According to HSE06 on r²SCAN+rVV10 geometries, a free-standing (001) slab of polar orthorhombic (Pca21) HfO2 with 6 cation layers (polar axis: c, cell area: 26 Å², HF uptake: 1 per face per cell, face labels: as-cut polarization) (remark: not checked against measurements; the film left that phase as it relaxed, and what it became depends on the search; sensitive to the arrangement of H; the k-mesh can miss a band edge) has an ionisation energy (polarization's negative face) of 8.51 eV and an electron affinity (polarization's negative face) of 2.72 eV.
According to one-shot HSE06 on r²SCAN+rVV10 orbitals and geometries, a free-standing Hf0.5Zr0.5O2 slab (parent phase: tetragonal P42/nmc, orientation: (001), cation layers: 8) (3.6 x 3.6 x 5.2 Å reference cell for hkl, interleaved Hf and Zr planes, top and bottom surfaces each with 2 H2O adsorbed per 26 Å² cell) (remark: this method missed its lab check; it may have no barrier to the lower form; sensitive to the arrangement of H; only metastable; the k-mesh can miss a band edge) has an ionisation energy (from the bulk band edge, face with the higher vacuum level) of 6.94 eV and an ionisation energy (from the bulk band edge, face with the lower vacuum level) of 6.12 eV.